First-principles data

## monoclinic Ta3Te4 in C2/m
r2SCAN meta-GGA results
occupation n_5d per Ta atom: 4.2
normalized first moment of the occupied Ta 5d projected density of states about E_F: -2.48 eV
occupation n_5s per Te atom: 1.7
normalized first moment of the occupied Te 5s projected density of states about E_F: -12.24 eV
occupation n_5p per Te atom: 4.2
normalized first moment of the occupied Te 5p projected density of states about E_F: -3.99 eV

## orthorhombic SnLaBa2Se5 in Cmc2_1
r2SCAN+rVV10 results
occupation n_5p per Ba atom: 6.0
normalized first moment of the occupied Ba 5p projected density of states about E_F: -13.86 eV
occupation n_5d per La atom: 1.8
occupation n_4f per La atom: 0.2
normalized first moment of the occupied La 4f projected density of states about E_F: -2.38 eV
occupation n_5s per Sn atom: 1.5